Computed values

* β-PtO2 in Pnnm: r²SCAN cell volume per atom 11 Å³ per atom
* Ni4MgY4H in Imm2, spin-unpolarized: r²SCAN cell volume per atom 19 Å³ per atom
* PtU2C2 in I4/mmm: r²SCAN cell volume per atom 16 Å³ per atom
* In2Sc in I4_1/amd: r²SCAN cell volume per atom 23 Å³ per atom
* MgBeSi in P63/mmc: GGA-PBE cell volume per atom 16 Å³ per atom
* Y2CF2 in P-3m1: HSE cell volume per atom 15 Å³ per atom
* ScBaSi in P4/nmm, spin-unpolarized: GGA-PBE cell volume per atom 29 Å³ per atom
* In2Rh in Fddd: r²SCAN cell volume per atom 20 Å³ per atom